Calculated properties

| Compound | System | Functional | Remark | log10(θ) at adsorption-desorption equilibrium for the intact molecule, 250 °C, reactions ignored |
|---|---|---|---|---|
| amorphous Si3N4, surface groups: 4.3 NH2/nm² + 4.3 NH/nm² | bis(2,4-dimethylpentadienyl)ruthenium adsorbed on a full inhibitor layer of acetylacetone (enol) (bound by Hacac + NH2* → C5H7O2* + NH3; 3.4 per nm²), less one molecule per cell,, 1.16 nm² cell, gas at 10 Pa | transition-state theory on optB88-vdW//r2SCAN+rVV10 | not checked against measurements; one patch of a glass that a learned potential made; the slab has a lower form; with estimated vibrations | -4.6 |